DFT results

monoclinic KNbO₆Y₂ (#12); HSE06; frequency of the lowest Γ-point optical mode (negative values denote imaginary frequencies): 92.35 cm-1
tetragonal AsGeRu₂Sr (#107), (001) in-plane biaxial strain of +3%, no out-of-plane cell relaxation; PBEsol; frequency of the lowest Γ-point optical mode (negative values denote imaginary frequencies): 103.9 cm-1